Simulation summary

Compound & Symmetry & Case & expt. & Functional & Remark & B$_0$ [GPa] \\
\hline
ScTi4Mg5 & P4/mmm & - & - & PET-OMat-S (machine-learned potential) & - & 62 \\
V$_2$CrCu & P4/mmm & - & - & HISS & - & 226 \\
PbCd2ZnSe4 & P1 & P1 order with 58% unlike pairs & - & PET-OMat-S+D3(BJ) (machine-learned potential) & - & 34 \\
Sc$_4$Pd$_3$Au & Pm & - & - & MACE-MPA-0 (machine-learned potential) & - & 87 \\
CaBi$_2$TiO$_6$ & R3 & - & - & SevenNet-l3i5 (machine-learned potential) & - & 78 \\
TiV$_3$W$_8$ & P-4m2 & - & - & PET-OMat-S (machine-learned potential) & - & 211 \\
CaTa$_7$O$_9$ & P4/mmm & - & - & DFT-PBEsol & - & 235 \\
MnNiSb$_2$ & P-3m1 & - & - & DFT-r2SCAN & not the ground state & 80 \\
SnClI & Pnma & - & - & rVV10 & - & 18 \\
TiPdSi & Pnma & - & - & DFT-r2SCAN & - & 178 \\
Be$_4$CdTe$_5$ & P3m1 & - & - & PET-MAD-S 1.6 (machine-learned potential) & - & 50 \\
Mo$_2$NiAs & P2$_1$/m & - & - & MACE-MPA-0 (machine-learned potential) & - & 205 \\
Ba$_2$SrAlO & P4/mmm & - & - & DFT-HSE06 & - & 35 \\
C$_{54}$H$_{58}$Ge$_2$ & P-1 & - & - & PET-OMAD-S+D3(BJ) (machine-learned potential) & doubtful: the cell is unstable against strain in DFT & 10 \\
SrAgAs & P-6m2 & - & - & DFT-HSE06 & - & 52 \\
FeNi5Pd & Imm2 & - & - & SevenNet-0 (machine-learned potential) & - & 205 \\
Ti & Fm-3m & - & Ti (P63/mmc): bulk modulus 107.7 GPa (293 K) & EAM (force field) & - & 98 \\
SrPdAs & P-6m2 & - & - & PET-MAD-S 1.6 (machine-learned potential) & - & 68 \\
Ag$_2$TiN$_2$ & P-3m1 & - & - & DFT-HSE06 & - & 150 \\
Al3S4 & Fd-3m & - & - & MACE-MPA-0 (machine-learned potential) & - & 79 \\
NbSbO5 & P4/nmm & on the lattice of NbVO5 & - & DFT-PBEsol & - & 130 \\
L12 Pt$_3$Ge & Pm-3m & - & - & rVV10 & - & 185 \\
SrCuZnGe$_2$ & I-4m2 & - & - & DFT-HSE06 & - & 68 \\
Ce$_2$GaAl$_4$Si & Amm2 & - & - & SevenNet-l3i5 (machine-learned potential) & doubtful: it relaxed to a cell whose proportions differ from the given one's by over 8% & 80 \\
Ni$_8$Sn$_3$ & C2/m & - & - & DFT-PBEsol & - & 182 \\
Sn$_4$C$_5$ & C2/m & - & - & DFT-PBEsol & - & 122 \\
Ba$_2$CoAgN & P4/mmm & - & - & MACE-MPA-0 (machine-learned potential) & - & 42 \\
VS & I4$_1$md & - & - & DFT-r2SCAN & - & 177 \\
Fe$_7$Co & I4/mmm & - & - & DFT-r2SCAN & - & 183 \\
benitoite-type BaSi$_4$O$_9$ & - & - & - & DFT-r2SCAN & - & 148 \\
TiFeRhGe & F-43m & - & - & DFT-r2SCAN & - & 194 \\
Cu & - & - & bulk modulus 142 GPa (fcc) & DFT-r2SCAN & - & 163 \\